PBEsol predicts that LiScSTe (space group Pmm2) (-3% biaxial strain in the (001) plane, other dimensions held) has a total energy per atom referenced to zero strain of 20.73 meV/atom and a mean in-plane stress σ$_{∥}$ (positive = tensile) of -5.118 GPa.
SevenNet-l3i5 (machine-learned potential) predicts that ZrSi$_{2}$Ge$_{3}$ (space group No. 119) has a single-crystal elastic constant C11 of 106.2 GPa, a single-crystal elastic constant C12 of 42.35 GPa, a single-crystal elastic constant C13 of 66.96 GPa, a single-crystal elastic constant C33 of 123.4 GPa and a single-crystal elastic constant C44 of -10.75 GPa.
PBEsol predicts that HfZrN2 (space group P-6m2) (-1% biaxial strain in the (0001) plane) has an average volume per atom of 11.4 A^3/atom.
PBE gives Mn3Ni20P6 (space group Fm-3m) a maximum site-projected spin moment of 3.980 μB.
PBE predicts that MoSiC$_{2}$ (space group No. 115) has a N(E) within ~0.2 eV of E$_{F}$ of 0.697 states/eV per atom and an avg. Fermi velocity v$_{F}$ of 3.728 10⁵ m/s.
SCAN gives CdSnSTe (space group No. 160) (remark: doubtful: it includes the strain energy of another functional's geometry) an E$_{f}$ of -0.35 eV atom⁻¹.
revPBE predicts that Rb$_{2}$N$_{2}$O$_{3}$S$_{3}$ (space group No. 6) has an average volume per atom of 24.8 A^3/atom.
rev-vdW-DF2 predicts that HfSi$_{3}$C$_{2}$Ge$_{2}$ (space group No. 156) has an average volume per atom of 15.1 A^3/atom.